DFT results

- Ag2Ga2STe3 (space group C2, No. 5): PET-MAD-S 1.6 (machine-learned potential) bulk modulus 45 GPa
- NaInGeO4 (space group I-4, No. 82): GGA-PBEsol bulk modulus 42 GPa
- InHgBi2Sb2 (space group Pm, No. 6): PET-OMat-S (machine-learned potential) bulk modulus 25 GPa
- MgZrIrCo (space group F-43m, No. 216): GGA-PBEsol bulk modulus 169 GPa
- YLuTa2O8 (space group C2): MACE-MPA-0 (machine-learned potential) bulk modulus 158 GPa
- PbNbP2O8 (space group C2/m): SevenNet-0 (machine-learned potential) bulk modulus 41 GPa
- tungsten triselenide (space group Imma, No. 74): HSE bulk modulus 72 GPa
- LaBrI2 (space group Cmcm, No. 63): optB88-vdW bulk modulus 21 GPa